Calculated properties

rev-vdW-DF2 predicts that N2H4* on Ru(0001) bearing 3.1 pre-adsorbed N,N′-dimethylacetamidinate (Me-amd) ligands per nm² (1.59 nm² cell, Me-amd: N,N'-dimethylacetamidinate) has a d_min(N–Ru), adsorbate N to surface Ru of 2.16 Å, a maximum N–H bond distance in the adsorbate of 1.04 Å and a N–N bond length in the adsorbate of 1.47 Å.